When Hf$_{4}$MoIr$_{3}$ [I4/mmm] is calculated with r2SCAN meta-GGA, the absorption of a small sphere in water (400 to 700 nm) is 10 μm²/μm³ and the absorption of a small sphere in water (700 to 1350 nm) is 5.2 μm²/μm³. When cerium pentaphosphate [Pmna] is calculated with r2SCAN+U, the other spins edge below the valence band top is 2.91 eV and the other spins edge above the conduction band bottom is 0.87 eV. We ran r2SCAN meta-GGA on CuSO4 [C2/c] and found that its distance to the next valence band of its spin is 0.30 eV. When PbO [Fmm2] is calculated with r2SCAN+rVV10, the mean Bader basin volume (Pb) is 27.7 Å³ and the mean Bader basin volume (O) is 14.0 Å³. We ran r2SCAN+rVV10 on AcSbOS$_{2}$ [P4/nmm] and found that its electrons per atom (filled shells, Sb 5p) is 2.0, its band centre from the valence band top (filled shells, Sb 5p) is -3.59 eV, its electrons per atom (filled shells, O 2p) is 4.6, its band centre from the valence band top (filled shells, O 2p) is -2.09 eV, its electrons per atom (filled shells, S 3p) is 4.6 and its band centre from the valence band top (filled shells, S 3p) is -2.43 eV. We ran r2SCAN meta-GGA on YbNi$_{2}$Ge [P6$_{3}$/mmc] and found that its resistivity times mean free path along worst axis is 12.5 ×10⁻¹⁶ Ω m². We ran r2SCAN meta-GGA on BaAu$_{4}$Al$_{8}$Ge [P4mm] and found that its interband ε2 (3 eV) is 16 and its interband ε2 (5 eV) is 7.1. When NbV2Ru [P4/mmm] is calculated with r2SCAN meta-GGA, the nearest neighbours (Nb–V) is 2.65 Å and the nearest neighbours (V–Ru) is 2.65 Å. When BiCdIrO$_{6}$ [P-31c] is calculated with r2SCAN meta-GGA, the mean Bader charge (Bi) is 2.36 e, the mean Bader charge (Cd) is 1.43 e, the mean Bader charge (Ir) is 2.20 e and the mean Bader charge (O) is -1.00 e. We ran r2SCAN meta-GGA on SrHfPt2Al [I-4m2] (remark: metallic, and in good metals electrons carry most of the heat) and found that its bulk over shear modulus is 3.19, its longitudinal sound speed is 3.72 km/s, its transverse sound speed is 1.75 km/s, its mean sound speed is 1.97 km/s, its Debye temperature is 210 K and its minimum lattice thermal conductivity is 0.52 W/(m K). We ran r2SCAN+rVV10 on TlHgI [P4/nmm] and found that its electron density of states mass is 0.40 m_e, its effective density of conduction states at 300 K is 6.3e+18 per cm³, its distance to the next conduction band is 0.00 eV, its hole mass is 0.33 m_e, its hole density of states mass is 0.96 m_e and its effective density of valence states at 300 K is 2.4e+19 per cm³. When Nb$_{4}$CuC$_{2}$S [P-6m2] is calculated with r2SCAN meta-GGA, the interband ε2 (0.5 eV) is 68, the interband ε2 (0.75 eV) is 74, the interband ε2 (1 eV) is 70, the interband ε2 (1.25 eV) is 46, the interband ε2 (1.5 eV) is 28 and the interband ε2 (2 eV) is 17. We ran r2SCAN meta-GGA on ordered Na0.5Li0.5Te0.5S1.5 [P21/m] and found that its volume is 22.4 Å³ per atom. We ran r2SCAN meta-GGA on SrCaPt4 [F-43m] and found that its colour CIELAB (L*) is 81, its colour CIELAB (a*) is -3, its colour CIELAB (b*) is 10 and its colour CIELAB (C*) is 10. When TiNiH$_{3}$ [Cmcm] is calculated with r2SCAN meta-GGA, the absorption of a small sphere in water (400 to 700 nm) is 18 μm²/μm³ and the absorption of a small sphere in water (700 to 1350 nm) is 6.3 μm²/μm³. When LaCF [C2/m] is calculated with r2SCAN meta-GGA, the states at the Fermi level is 0.26 per eV per atom. When Ba$_{3}$ScRhO$_{6}$ [R-3c] is calculated with r2SCAN meta-GGA, the shear modulus is 56.1 GPa, the Young's modulus is 145 GPa, the Poisson ratio is 0.29, the density is 6.44 g/cm³, the hydrostatic bulk modulus is 115 GPa and the universal anisotropy index is 0.33. When Cs$_{2}$PbBr$_{2}$Cl$_{4}$ [I4/mmm] is calculated with r2SCAN+rVV10, the calculated least direct gap is 1.02 eV and the calculated band gap with spin-orbit coupling is 0.95 eV. When Cs$_{2}$CuMgCl$_{5}$ [Cmc2$_{1}$] is calculated with r2SCAN+rVV10, the field gradient Vzz (Cu) is 6.30 ×10²¹ V/m², the field gradient's asymmetry (Cu) is 0.33, the quadrupole coupling size (Cu) is 33.5 MHz, the highest NQR line (Cu) is 17.1 MHz, the field gradient Vzz (Mg) is -1.21 ×10²¹ V/m² and the field gradient's asymmetry (Mg) is 0.62. We ran r2SCAN meta-GGA on Ca$_{12}$Cu$_{6}$In [Im-3] and found that its volume is 28.6 Å³ per atom. When Ba$_{4}$IrAg [C2/c] is calculated with r2SCAN meta-GGA, the volume is 40.6 Å³ per atom. We ran r2SCAN meta-GGA on Ca$_{5}$Sn$_{2}$Sb [I4/mcm] and found that its electrons per atom (filled shells, Sb 5p) is 4.9 and its band centre from the valence band top (filled shells, Sb 5p) is -2.31 eV. We ran r2SCAN meta-GGA on CoGa$_{2}$Al [Cmcm] and found that its magnetic moment is 0.00 μB per atom. When KSmSe$_{4}$ [P4/nbm] is calculated with r2SCAN+rVV10, the electron effective mass is 0.51 electron masses.